Computed values

compound, system, theory, remark, result
"supported Cu_6 cluster on (2×1) Si(100) with a non-alternating NH2/H termination (one of each per dimer, NH2 on one side of the row only)", "lowest-energy isomer identified, without surface reaction", HSE06+D3(BJ)//r2SCAN+rVV10, "the same calculation in r2SCAN+rVV10 missed its lab check; an atom lies within the surface; a larger cell may hold a lower, longer shape; rests on an intact structure that is metastable against reacting with the surface", mean adsorption energy per atom relative to free atoms (positive = exothermic) 2.55 eV; energy required to break up into separate 4- and 2-atom clusters on the surface 1.04 eV
6-atom niobium nucleus on the surface of monolayer MoS2, "lowest-energy isomer identified, without surface reaction", rev-vdW-DF2, the same calculation in r2SCAN+rVV10 missed its lab check; the program warned about an electronic state, mean adsorption energy per atom relative to free atoms (positive = exothermic) 5.29 eV
"Sn_5 on the (101) face of α-cristobalite SiO2, single silanol number 4.9 OH/nm²", "lowest-energy isomer identified, without surface reaction", rev-vdW-DF2, the same calculation in r2SCAN+rVV10 missed its lab check; the program warned about an electronic state, mean adsorption energy per atom relative to free atoms (positive = exothermic) 2.59 eV
4-atom tin nucleus on the clean MgO(100) surface, "lowest-energy isomer identified, without surface reaction", rev-vdW-DF2, the same calculation in r2SCAN+rVV10 missed its lab check; the program warned about an electronic state; the flat form isn't level, mean adsorption energy per atom relative to free atoms (positive = exothermic) 2.68 eV